We ran PBEsol on orthorhombic SrCdS2O8 (No. 38) and found that its average electron effective mass is 0.52 m_0.